Calculated properties

Within HSE06, Cl on C's site next to P on C's site in 4H-SiC in P63mc (4H polytype, charge -1, spin 1/2, on the hexagonal site of C and the quasi-cubic site of C, about C1 symmetry) (remark: probably depends on the cell's size) is found to have a spin population summed over all C atoms of 0.28 electrons, a spin population summed over all Cl atoms of 0.02 electrons, a spin population summed over all P atoms of 0.00 electrons and a spin population summed over all Si atoms of 0.70 electrons.
Within r2SCAN, an O atom (bonded to 4 Zn at 1.92 to 2.02 Å) in amorphous oxide of Ga and Zn in the atomic ratio 1:5 (pristine structure from quench run 7) (remark: such values missed their lab check; a learned potential made the glass) is found to have a C_Q(¹⁷O) of -1.27 MHz and an EFG tensor asymmetry of 0.48.
Within r2SCAN, an O atom (bonded to 1 In and 2 Ga; 2.48 Å from the defect) at an O vacancy holding one H (charge +1; as H on metal; the missing O was bonded to 1 In and 3 Ga; nearest metals Ga at 1.9 Å, Ga at 1.9 Å, Ga at 2.2 Å, In at 2.3 Å and Ga at 3.4 Å) in amorphous oxide of In and Ga in the atomic ratio 1:2 (remark: such values missed their lab check; a learned potential made the glass) is found to have a C_Q(¹⁷O) of 5.49 MHz and an EFG tensor asymmetry of 0.50.
Within HSE06-D3(BJ) on r²SCAN+rVV10 geometries, one Br guest atom on free-standing monolayer 1H-MoS$_{2}$ with a top-and-bottom pair of V_S (closest possible) (remark: r2SCAN+rVV10 missed the one such barrier measured; bonds of the sheet break open; new bonds form within the sheet; partly strain, at r2SCAN+rVV10's lattice constant) is found to have a transition-state energy E$_{TS}$ for penetration (isolated-atom reference) of -0.21 eV, an energy at the through-sheet transition state with respect to half a Br$_{2}$ molecule of 0.94 eV and a ΔE$_{TS}$ (permeation, pristine-sheet adatom reference) of 0.53 eV.
gaseous NbF5(PH3) (name: pentafluoro(phosphine)niobium) was studied in CCSD(T)//ωB97X-D3(BJ) (remark: not checked against measurements; DFT may falsely share the charge between the ion's pieces), where its adiabatic ionisation energy (cation relaxes to weakly associated fragments) equals 9.80 eV.
Within PBEsol, Ni at the coincidence interface of Ir(111) with cubic (3C) SiC(111) terminated by Si (area per solute 0.77 nm², supercell with 4:3 surface cells, rotation angle 30°, in-plane strains in SiC of 1.9% and 1.9%) (remark: not checked against measurements; an idealized interface, with no sites tried inside the SiC) is found to have a minimum segregation energy over all sites, relative to a substitutional site in bulk Ir (negative if bound) of -0.29 eV.
Within r2SCAN, a Ga atom (bonded to 4 O; 2.76 Å from the defect) at an O vacancy holding one H (charge -1; as H on metal; the missing O was bonded to 1 In and 2 Ga; nearest metals In at 1.9 Å, Ga at 2.0 Å, Ga at 2.8 Å, Ga at 3.5 Å and Ga at 3.6 Å) in amorphous oxide of In and Ga in the atomic ratio 1:5 (remark: not checked against measurements; a learned potential made the glass; it may ionize in a larger cell; metals trap two of the electrons, and in HSE06 such forms are almost never as stable as charge +1; without the cell's charged background, about 0.2 eV higher per unit of positive charge; with the core hole its sign may differ) is found to have a Ga 1s binding energy shift in the initial-state approximation, relative to the Ga mean in the pristine film of 0.00 eV and a defect-induced initial-state shift in the Ga 1s binding energy of the same atom of 0.33 eV.
Ga migration by the vacancy mechanism in Ti3SiC2 in P63/mmc (on Si's site, paired with a vacancy of Si) was studied in r2SCAN, where its Q$_{B}$(Ga, TS) from Bader charge analysis equals -0.96 e, its μ(Ga) at the transition state equals 0 μ_B, its saddle-point relaxation volume equals 4.3 Å³, its shortest Ga-Si interatomic distance at the saddle point equals 2.45 Å and its shortest Ga-Ti interatomic distance at the saddle point equals 2.52 Å.
Within r2SCAN, a freestanding 0.71-nm-thick (0001)-oriented thin film of tungsten carbide in P$\bar{6}$m2 (5 atomic layers, W-terminated on both sides, ordered Cl adlayer of 6.8 atoms/nm² on the top surface) (remark: not checked against measurements; the adsorbed atoms are so close that they probably repel and overlap) is found to have an energy of adsorption per chlorine atom from 1/2 Cl$_{2}$, negative when bound, neglecting zero-point vibrations of -2.57 eV.
Within PBEsol, phosphorus grain boundary diffusion in fcc iridium at the Σ9 (221)[1$\bar{1}$0] symmetric tilt GB (remark: the same calculation in r2SCAN missed its lab check) is found to have an energy difference between substitutional P and the most stable state of P there of 0.65 eV, an energy of the P_Ir–V_Ir pair relative to the most stable P state there of 1.71 eV and an energy of the P interstitial/interstitialcy relative to the lowest-energy P configuration there of 0.00 eV.
Within r²SCAN ΔSCF on r²SCAN+rVV10 geometries, a Br atom (bonded to 4 Ta of the surface) of reacted HBr (split into Br (on Ta) and H (on Ta)) on bare Ta(110) (coverage 0.81 per nm²) (remark: not checked against measurements; other products may be lower) is found to have a ΔBE(Br 3d5/2) vs. Br bonded to H in HBr(g) (adsorbate-free surface work function Φ added) of -2.37 eV, a Br 3d5/2 BE shift, initial-state part (adsorbate-free surface WF added, reference: Br bonded to H in gas-phase HBr) of 1.51 eV and an electronic relaxation part of the work-function-corrected bromine 3d5/2 XPS shift vs. Br attached to H in HBr vapour (Φ of the adsorbate-free surface added) of -3.88 eV.
Ru in an interstitial position in BiSbTe$_{3}$ in P2/m (alloy with an ordered atomic arrangement) was studied in DD-RSH-CAM (remark: a lower state may be missing; this method missed its lab check), where its lowest stable charge state q equals 0.00 e.